Simulation summary

## bcc Mo(110) / Ca-terminated CrB-type CaSi(010) junction, listed from the bottom up, matched at 15:6 surface cells, strained by up to 0.5%, each crystal's close-packed rows turned from the last one's by 19°
r²SCAN results
remark: an idealized interface; a layer is distorted or partly rebuilt; a lower structure may exist
net Bader charge of the lower Mo normalized to interface area: -0.8 e/nm²
net Bader charge per unit area of the upper CaSi: 0.8 e/nm²